Calculated properties

zinc-blende GaAs [F-43m], Be on Ga's site next to Si on Ga's site, charge 0, Cs symmetry / DFT-r2SCAN / mean Be–As distance over 4 neighbors of the defect Be atom in a 64-site cell with one k-point: 2.304 angstrom / mean Si–As distance over 4 neighbors of the defect Si atom in a 64-site cell with one k-point: 2.403 angstrom / total spin magnetic moment: 0 μB
sphalerite (zinc monosulfide), pair made of a vacant sulfur site and a hydrogen interstitial, C2v-symmetric defect, net charge -1 / HSE06 at r2SCAN's lattice (remark: the cell may be too small) / mean H–Zn distance over 2 neighbors of the defect H atom in a 64-site cell with one k-point: 1.706 angstrom
near-interfacial nitrogen vacancy in the Si3N4/Si(001) system, d_int = 3.7 Å (in a-Si3N4, from interface #1) / TASK (remark: one site in one model; the same calculation in HSE06 missed its lab check) / +1/0 CTL with respect to the VBM of Si: 0.27 eV / 0/-1 CTL with respect to the VBM of Si: 0.53 eV
WF5(SH) → WF4(SH) + F (gas phase) / CCSD(T)//ωB97X-D3(BJ) (remark: not checked against measurements; some of this molecule's thresholds have a large triples correction) / 0 K bond dissociation energy: 4.15 eV
clean Mo(110) surface, C atom (bonded to O and 2 C, and to Mo of the surface; C-O 1.42 Å, C-C 1.47 to 1.51 Å, C-surface Mo 2.36 Å; one of 2 alike) of intact adsorbed Ru(acac)3, at a coverage of 0.65/nm² / r2SCAN+rVV10 (remark: partly dissociated, with a bond stretched by over 18%; at best metastable, as a reacted form is lower) / perpendicular height above the outermost heavy atom of the adsorbate-free substrate: 2.1 angstrom
freestanding ZrO2 membrane with (001) faces and 6 cation layers, derived from the polar oIII polymorph (Pca2_1), polar c axis, 1×2 supercell, 2 OH⁻ adsorbed on the positive surface and as many H⁺ on the negative, 1 Be substituting for Zr and 1 O vacancy, all per 53 Å² cell, dopants in the central layers / LDA on r2SCAN+rVV10 geometries (remark: not checked against measurements; includes a rearrangement of a face; sensitive to the arrangement of H; its sign can depend on which middle layer the dopants took) / doping-induced shift of the vacuum level at the positive polar face relative to that at the negative polar face: -1.48 eV
hydroxylated m-ZrO2(-111) surface at a bridging OH coverage of 4.5 nm⁻², band of the rock of CH3 bonded to Si (mixed with the antisymmetric Si-C stretch of CH3 bonded to Si; the lower in wavenumber of 2 such; 2 modes per cell) at the reacting site after the step O-H* + SiMe3(NMe2) → O-SiMe3* + HNMe2, 1.3 nm² per periodic cell / DFT-PBEsol (remark: not checked against measurements; the product may have lower forms) / IIR per cell (E ⊥ surface): 0.0 km/mol
product complex of the gas-phase reaction Ru(C2H5)Cp(CO)2 + Si(OH)3(Si(OH)3) → Ru(Si(OH)3)Cp(CO)2 + Si(OH)3(CH2CH3), singlet; second reactant: a molecular model of an oxygen vacancy, which is an Si-Si bond; surface modeled: silica / ωB97X-D3(BJ) / r_Si–C (bond formed during the reaction): 1.85 angstrom / Mayer bond order for the silicon–carbon bond established in the course of the reaction: 1.12
a-GaZnO (Ga:Zn = 1:2), Zn atom (bonded to 4 O; to 5 O without the defect; 2.70 Å from the defect) at interstitial H (charge -1; as H on metal; nearest metals Zn at 1.7 Å, Zn at 1.8 Å, Zn at 2.7 Å, Zn at 3.0 Å and Zn at 3.3 Å) / DFT-r2SCAN (remark: not checked against measurements; a learned potential made the glass; usually not the lowest form at this charge; includes a lasting rearrangement of the glass; without the cell's charged background, about 0.2 eV higher per unit of positive charge; with the core hole its sign may differ) / Zn 1s binding energy shift without final-state effects, relative to the Zn average in the defect-free film: 0.35 eV / Zn 1s binding energy shift in the initial-state approximation, relative to the same atom without the defect: 0.31 eV
W substituting for Sc at the coincidence interface of Al3Sc(111) with N-terminated WC-type TaN(0001), one solute atom per 0.87 nm², matched at 1:4 surface cells, rotated by 0°, TaN strained by -1.6% and -1.6% / RPBE (remark: the same calculation in r2SCAN missed its lab check; an idealized interface, with no sites tried inside the TaN; the conductor would break within itself first; the fracture surfaces are metastable) / effect of solute on work of separation, per solute atom, Rice-Wang (positive = cohesion-enhancing, negative = embrittling), Al3Sc-side fracture surface carrying the solute: -0.62 eV
OH⁻-induced splitting of GeH2(SiH3)-SiH3 (SiGe model cluster) at its Ge–Si bond under aqueous conditions, cluster-continuum, 1 added explicit waters, etchant at 1 M, direct pathway without adduct intermediate / LC-ωPBE-D3(BJ)/SMD//B3LYP-D4 (remark: this method missed its lab check; with so few waters the barrier may be far off; ωB97M-V's barriers for Ge and SiGe are far above those from measured etch rates) / Δ‡G at 25 °C (greatest increase from the reactants or any preceding local minimum): 105.6 kJ mol⁻¹ / log10 of the pseudo-first-order Eyring rate constant per bond in s⁻¹ at 25 °C and 1 mol/L etchant: -5.7
Ni(dmap)2 adsorbed on Ni/Si-terminated NiSi(111), dmap: 1-dimethylamino-2-propoxide / optB88-vdW//rev-vdW-DF2 (remark: the same calculation in rev-vdW-DF2 missed its lab check; some starts fell apart, so it may be short-lived) / adsorption energy (negative values indicate binding): -4.87 eV / ΔE_form, energy zero set by solid Ni and CH4, H2O, NH3 and H2 gases: 4.69 eV
cubic SrTiO3 (Pm-3m) containing 2.1×10²¹ cm⁻³ substitutional F on O sites (4.17% site fraction), neutral dopants arranged periodically, fixed undoped r2SCAN cell, without spin-orbit interaction / DFT-r2SCAN (remark: the same calculation in HSE06 missed its lab check; forms that distort the whole host were lower) / EF − E_VBM: 2.696 eV / electron optical mass: 0.866 mₑ / Drude plasma frequency: 1.83 eV
Ga2O3 in the amorphous phase, O atom (bonded to 3 Ga; 3.53 Å from the defect) at interstitial H (charge +1; as a hydroxyl; nearest metals Ga at 2.3 Å, Ga at 2.3 Å, Ga at 2.5 Å, Ga at 2.5 Å and Ga at 3.1 Å) / HSE06 on r2SCAN geometries (remark: such values missed their lab check; a learned potential made the glass) / C_Q(¹⁷O): 5.03 MHz
ruthenium monoaluminide [Pm-3m], atomic site-swapping disorder, Bragg–Williams S = 0.91 (1 perfect order, 0 complete disorder), ferromagnetic initial moments, no thermal vibrations, orientationally averaged / PBEsol + Kubo-Greenwood (remark: not checked against measurements) / spin-resolved residual resistivity for spin aligned with the starting magnetization: 88 μΩ-cm / single-spin-channel residual resistivity ρ0 (spin antiparallel to the initial magnetisation): 88 μΩ-cm
a-InGaO (In:Ga = 3:1), In atom (bonded to 6 O; 2.92 Å from the defect) at interstitial H (charge -1; as H on metal; nearest metals In at 1.8 Å, Ga at 2.1 Å, In at 2.7 Å, In at 2.9 Å and In at 3.3 Å) / HSE06 on r2SCAN geometries (remark: such values missed their lab check, which had only other elements; a learned potential made the glass; usually not the lowest form at this charge; the sign means little, as η is near 1) / ¹¹⁵In nuclear quadrupole coupling constant (C_Q): -177 MHz
Ru [P63/mmc], Mo-C pair (Mo on Ru's site and interstitial C), 96-site supercell / DFT-r2SCAN (remark: not checked against measurements; only an order of magnitude, with no vibrational entropy) / log10 of the equilibrium association constant K = [XY]/([X][Y]) in dilute solution at 100 °C (pair and free-solute concentrations per host atom): 3.6 / log10 of the equilibrium association constant K = [XY]/([X][Y]) in dilute solution at 400 °C (pair and free-solute concentrations per host atom): 2.4
cubic diamond (carbon), pair made of magnesium at a substitutional site and a carbon self-interstitial, charge -1, spin 1/2, about Cs symmetry, nucleus: C with 4 C at 1.41 to 1.60 Å and 1 Mg at 2.31 Å, 1.41 Å from the atom with the most spin / DFT-HSE06 / principal ¹³C hyperfine coupling constant of smallest magnitude: -25.8 MHz / A(¹³C) principal value (second largest in magnitude): -27.4 MHz / principal ¹³C hyperfine coupling constant of largest magnitude: -29.7 MHz / core-polarization correction to the ¹³C Fermi-contact hyperfine coupling: 3.87 MHz
a-InGaO (In:Ga = 1:2), O atom (bonded to 2 In and 1 Ga; 2.88 Å from the defect) at an O vacancy holding one H (charge +1; as H on metal; the missing O was bonded to 2 In and 2 Ga; nearest metals Ga at 1.9 Å, In at 2.1 Å, In at 2.3 Å, Ga at 2.5 Å and Ga at 3.7 Å) / LAK on r2SCAN geometries (remark: such values missed their lab check; a learned potential made the glass; the structure isn't a minimum in HSE06) / C_Q(¹⁷O): 5.22 MHz
tetragonal rutile tin(IV) oxide, pair made of aluminum incorporated on the tin sublattice and niobium incorporated on the tin sublattice, charge +1, spin 1/2, about Cs symmetry, nucleus: O with 1 Al at 2.03 Å and 2 Sn at 2.22 to 2.25 Å, with the most spin / PBEsol on HSE06 geometries / isotropic ¹⁷O HFCC: -18.4 MHz / ¹⁷O anisotropic HFCC A_aniso (A∥ = A_iso + 2A_aniso): -66.7 MHz / nuclear quadrupole coupling constant of ¹⁷O: -3.31 MHz / net unpaired spin inside the atomic Voronoi polyhedron: 0.465 electrons
Pca21 La:HfO2 (6.25% La on the cation sublattice, 1.56% compensating V_O on the O sublattice, dopants filling adjacent (001) cation planes in sequence), cell and ions relaxed to zero stress, Hf30La2O63 cell, single-domain state, 1 along the long axis, 3 along P measured from the fluorite phase / DFT-r2SCAN (remark: not checked against measurements) / piezo coefficient d33: -2.1 pm/V / piezo coefficient d31: -4.1 pm/V / piezo coefficient d32: -1.9 pm/V / piezo coefficient d15: -3.8 pm/V / piezo coefficient d24: 7.1 pm/V / thin-film piezoelectric coefficient d33,f along c, substrate-clamped: -3.81 pm/V
gaseous Ba(OH), name: hydroxobarium / binary-encounter-Bethe (BEB) theory on G0W0 levels//ωB97X-D3(BJ) (remark: not checked against measurements; too low, as an outer core shell is left out) / electron-impact ionisation rate coefficient for Maxwellian electrons at kT = 2 eV: 8e-15 m³/s / electron-impact ionisation rate coefficient for Maxwellian electrons at kT = 3 eV: 2.2e-14 m³/s / electron-impact ionisation rate coefficient for Maxwellian electrons at kT = 5 eV: 5.7e-14 m³/s / electron-impact ionisation rate coefficient for Maxwellian electrons at kT = 10 eV: 1.3e-13 m³/s
clean Ir(111) surface, band of the C-H stretch of CH3 bonded to C (the lower in wavenumber of 2 such; one mode per cell) at the reacting site after the step Pt(MeCp)Me3 → Pt(MeCp)Me2* + Me*, 1.0 nm² per periodic cell / r2SCAN+rVV10 (remark: not checked against measurements; other bonds also changed, which the equation doesn't show; the product may have lower forms) / IIR per cell (E ⊥ surface): 0.0 km/mol
a 4-atom Sn cluster on 4H-SiC(0001), with one H on each top Si atom, lowest form found, unreacted with the surface / r2SCAN+rVV10 (remark: this method missed its lab check) / energy released per atom when isolated adatoms aggregate into the cluster (positive if exothermic): 1.90 eV / E_(N−1) + E1 − EN (adsorbed clusters and isolated adatom): 3.17 eV / binding energy per atom relative to free atoms (positive = bound): 2.41 eV / binding energy relative to separate adsorbed clusters of 2 and 2 atoms (positive if bound): 3.90 eV